First-principles data

crystal  theory  remark  energy of formation (E_form) [eV atom⁻¹]
amorphous As24Ge11.5Te64.5  r2SCAN+D3  a learned potential made the glass  0.0914
amorphous Si70La30 oxide  r2SCAN  a learned potential made the glass  -3.16
amorphous Ge0.27Te0.599Se0.131  r2SCAN+D3  a learned potential made the glass  0.0227
amorphous As–Te–Se (60 at.% As, 20 at.% Te and 20 at.% Se)  r2SCAN+D3  a learned potential made the glass  0.0729
amorphous Y0.36Si0.35Al0.29O1.675  r2SCAN  a learned potential made the glass  -3.305
amorphous As54Te46  r2SCAN+D3  a learned potential made the glass  0.111
amorphous Ge0.18As0.27Te0.456S0.093  r2SCAN+D3  a learned potential made the glass  0.0482
amorphous Ga0.15Ge0.25S0.6  r2SCAN+D3  a learned potential made the glass  -0.419
amorphous Ge40S60  r2SCAN+D3  a learned potential made the glass  -0.251
amorphous Ga0.15Ge0.4As0.05S0.4  r2SCAN+D3  a learned potential made the glass  -0.248
amorphous As24Ge11.5Ga10S54.5  r2SCAN+D3  a learned potential made the glass  -0.257
amorphous Ge19Ga13S40.8Te27.2  r2SCAN+D3  a learned potential made the glass  -0.281
amorphous As24Ge11.5S41.3Se23.2  r2SCAN+D3  a learned potential made the glass  -0.121
amorphous Ge0.35Te0.65  r2SCAN+D3  a learned potential made the glass  0.0525
amorphous Ge0.07Si0.2As0.27S0.46  r2SCAN+D3  a learned potential made the glass  -0.329
amorphous Al47Si35Y18 oxynitride with 20% N  r2SCAN  a learned potential made the glass  -2.764
amorphous Ga0.07Ge0.09S0.84  r2SCAN+D3  a learned potential made the glass  -0.119
amorphous Ge0.19Sb0.08Te0.088S0.642  r2SCAN+D3  a learned potential made the glass  -0.187
amorphous Ge34S66  r2SCAN+D3  a learned potential made the glass  -0.267
amorphous Ga0.15Ge0.29As0.16S0.4  r2SCAN+D3  a learned potential made the glass  -0.259
amorphous Si0.91Al0.09O1.955  r2SCAN  a learned potential made the glass  -2.932
amorphous Si0.15Te0.85  r2SCAN+D3  a learned potential made the glass  0.0662
amorphous Ge0.18Si0.06Te0.76  r2SCAN+D3  a learned potential made the glass  0.0642
amorphous Ge–S (20 at.% Ge and 80 at.% S)  r2SCAN+D3  a learned potential made the glass  -0.139
amorphous Ge0.19As0.31Se0.5  r2SCAN+D3  a learned potential made the glass  -0.0803
amorphous Ge31.5As24Se44.5  r2SCAN+D3  a learned potential made the glass  -0.0746
amorphous SiAlSrOxNy (Si:Al:Sr = 49.5:40.5:10, O:N = 70:30)  r2SCAN  a learned potential made the glass  -2.431
amorphous As0.15S0.85  r2SCAN+D3  a learned potential made the glass  0.0201
amorphous SiLaOxNy (Si:La = 93:7, O:N = 84:16)  r2SCAN  a learned potential made the glass  -2.618
amorphous As0.27Sb0.18Te0.451Se0.099  r2SCAN+D3  a learned potential made the glass  0.0368
amorphous As29Se45.4S25.6  r2SCAN+D3  a learned potential made the glass  0.00435
amorphous Ge0.115As0.24Sb0.245Se0.4  r2SCAN+D3  a learned potential made the glass  -0.0581